formula  symmetry  case  functional  remark  germanium-73 hyperfine tensor eigenvalue closest to zero [MHz]  ⁷³Ge hyperfine principal value A2 (ordered by magnitude) [MHz]  principal ⁷³Ge HFCC of greatest magnitude [MHz]
argutite (GeO2)  -  substitutional Ag impurity at the Ge site, charge -1, spin 1, about D2h symmetry, nucleus: Ge with 6 O at 1.84 to 1.92 Å, 3.44 Å from the atom with the most spin, mean of 4 alike  HSE06  the isotropic part lacks core polarization  0.23  0.55  0.63
zinc-blende SiGe  F-43m  Sn on Ge's site next to a vacancy of Si, an ordered alloy, charge -1, spin 1/2, about Cs symmetry, nucleus: Ge with 3 Si at 2.39 to 2.45 Å and 1 Sn at 3.02 Å, with the most spin, mean of 2 alike  HSE06  sensitive to the k-mesh; the isotropic part lacks core polarization  -80.4  -80.9  -110
Ge  -  S–vacancy pair (S_Ge–v_Ge), at the measured lattice, charge +1, spin 1/2, about Cs symmetry, nucleus: Ge with 4 Ge at 2.44 to 2.47 Å, 4.19 Å from the atom with the most spin, mean of 2 alike  HSE06  probably depends on the cell's size; sensitive to the k-mesh; rough, as it's sensitive to the k-mesh; the isotropic part lacks core polarization  -3.67  -3.94  -11.2